Compound	Space group	Theory	Result
CuYTe2	P3m1	r²SCAN	electronic permittivity 10.59; lowest optical vibration at Γ 69 cm⁻¹; highest vibration at Γ, with the longitudinal shift 201 cm⁻¹; mean frequency of the polar vibrations 124 cm⁻¹
LiBF4	I-4	r²SCAN	electronic permittivity 1.55; lowest optical vibration at Γ 58 cm⁻¹; highest vibration at Γ, with the longitudinal shift 1150 cm⁻¹